Computed values

At the r²SCAN level, the (311) surface of CuPd5Te8 (space group F-43m) shows a specific surface energy of 0.45 J m⁻².